Computed values

Crystal  System  Theory  Remark  Result
the reaction SiHI2* → SiHI* + I* on Si-terminated Mo5Si3(110)  -  RPBE//rev-vdW-DF2  -  transition-state energy relative to the adsorbed reactant 0.48 eV
reaction Mo(N(CH3)2)4* → Mo(N(CH3)2)3* + N(CH3)2* on Si-terminated tetragonal MoSi2(112) precovered with 4.8 H per nm²  1.65 nm² cell  optB88-vdW//rev-vdW-DF2  the same calculation in rev-vdW-DF2 missed its lab check on clean surfaces' barriers; the saddle has no imaginary mode on a rigid slab; the surface itself rearranges  transition-state energy relative to the adsorbed reactant 0.43 eV
the reaction SiH3Br* → SiH2Br* + H* on Si-terminated ZrSi2(021) (axes c < a < b)  -  rev-vdW-DF2  this method missed its lab check  transition-state energy relative to the adsorbed reactant 0.19 eV; energy of the activated complex relative to the reactant in the gas phase -0.34 eV
decomposition of surface-bound MoF6 to surface-bound MoF5 and F on Mo(321) with 10.8 coadsorbed NH per nm²  1.11 nm² cell  optB88-vdW//rev-vdW-DF2  the same calculation in rev-vdW-DF2 missed its lab check on clean surfaces' barriers; the layer rearranges into a higher form than its reference, and a lower one may exist; further bonds break past the saddle  transition-state energy relative to the adsorbed reactant 1.23 eV; energy of the activated complex relative to the reactant in the gas phase -1.53 eV
the reaction Rh(cod)(Cp)* → Rh(Cp)* + cod* on Rh(111) precovered with 5.1 H per nm²  1.57 nm² cell, cod: 1,5-cyclooctadiene  r²SCAN+rVV10//rev-vdW-DF2  the same calculation in rev-vdW-DF2 missed its lab check on clean surfaces' barriers; DFT didn't follow the whole path; the slab's lower magnetic state isn't used  transition-state energy relative to the adsorbed reactant 1.72 eV
H elimination from adsorbed Ru(C6H6)(chd), giving Ru(cyclo[CCHCHCHCHCH])(chd)* and H*, on Ru(0001) at a CO precoverage of 7.5 nm⁻²  1.59 nm² cell, chd: 1,3-cyclohexadiene  optB88-vdW//rev-vdW-DF2  the same calculation in rev-vdW-DF2 missed its lab check on clean surfaces' barriers  transition-state energy relative to the adsorbed reactant 0.97 eV
the reaction SiHCl3* → SiHCl2* + Cl* on Ni/Si-terminated NiSi(111) precovered with 1.9 Me-amd per nm²  1.54 nm² cell, Me-amd: N,N'-dimethylacetamidinate  r²SCAN+rVV10//rev-vdW-DF2  the same calculation in rev-vdW-DF2 missed its lab check on clean surfaces' barriers; the layer rearranges into a higher form than its reference, and a lower one may exist; the search may have missed a lower arrangement of the layer; the path may rise further; only an estimate, as no saddle converged  transition-state energy relative to the adsorbed reactant 0.80 eV; activation barrier for the back reaction starting from separately adsorbed products 1.85 eV; energy of the activated complex relative to the reactant in the gas phase 0.17 eV
the reaction CCHCHCCHC* → CCHCHC* + CHC* on Al/Ru-terminated RuAl(110)  -  RPBE//rev-vdW-DF2  -  transition-state energy relative to the adsorbed reactant 1.07 eV
SiH3N(CH3)2* → SiH2N(CH3)2* + H* on Br-precovered, Si-terminated TaSi2(10-12) (7.9 Br/nm²)  1.53 nm² cell  optB88-vdW//rev-vdW-DF2  the same calculation in rev-vdW-DF2 missed its lab check on clean surfaces' barriers; the surface itself rearranges; an adsorbed state may be short-lived; it may split as it lands; the layer has a lower arrangement that the search missed; the layer rearranges into a higher form than its reference, and a lower one may exist; may include a further rebuilding of the surface  transition-state energy relative to the adsorbed reactant 1.53 eV
reaction IrCp(CO)2* → IrCp(CO)* + CO* on Ir(111) precovered with 5.0 O per nm²  1.61 nm² cell  rev-vdW-DF2  this method missed its lab check on clean surfaces' barriers; an adsorbate's ring lies on the surface, and has nearly left its metal  transition-state energy relative to the adsorbed reactant 0.54 eV
reaction Ni(CH3CH(CH2)CH3)Cl* → Ni(CH3C(CH2)CH3)Cl* + H* on Al-terminated Ni2Al3(10-11)  -  rev-vdW-DF2  this method missed its lab check; the barrier may be too low, as DFT didn't follow the whole path  transition-state energy relative to the adsorbed reactant 0.30 eV
the reaction CH2* → CH* + H* on Si/Ti-terminated Ti5Si3(0001)  -  RPBE//rev-vdW-DF2  the program warned about an electronic state  transition-state energy relative to the adsorbed reactant 0.49 eV